We ran rev-vdW-DF2 on an ordered monolayer of the sulfonic acid C4H10O3S (R-SO3H → RSO3* + ½ H2, R = butyl) on clean (110) facet of NiAl (areal density 4.33 nm⁻², 1-molecule supercell) (remark: this kind of calculation missed its lab check) and found that its monolayer thickness d between the uppermost atoms of the uncoated substrate and of the molecules, neglecting H is 7.4 Å.